Calculated properties

Formula, Symmetry, System, Method, Tensile surface stress averaged over directions [N/m]
Zn3BeTe4, I-42m, "(102) face, top layer Te, then Zn3BeTe2", r²SCAN+rVV10, 0.3
scheelite-type lutetium vanadate, -, "(001) face, top layer 2 O, then LuV", r2SCAN, 2.0